Calculated properties

formula, space group, system, functional, remark, me* [m0], experiment
TlSeO2F, P21/m, on the lattice of KSeO2F, SOGGA11, -, 0.88, -
Cs2SnCl2At2, I4/mmm, -, SCAN, -, 0.29, -
rhombohedral bismuth telluride, -, under uniaxial strain of +0.8% in the [0001] direction, r2SCAN meta-GGA, -, 0.13, "unstrained Bi2Te3 (tetradymite, R-3m): electron mass = 0.58 m_e (density-of-states)"
rhombohedral C₃H₁₂TlN, R3m, 3 GPa, SCAN+rVV10, doubtful, 2.33, -
C4H5N3O5, P-1, -2.4% biaxial strain in the (001) plane, rVV10, doubtful, 4.86, -
tetragonal Al₄CN₂Se, I-42m, -, r2SCAN meta-GGA, -, 0.24, -
rhombohedral PtSnTiS₆, R3, biaxially strained by +1% in the (0001) plane, rev-vdW-DF2, -, 1.13, -
tetragonal TiCu₂MgS₄, I-4, -, HSE06 hybrid DFT, doubtful, 1.16, -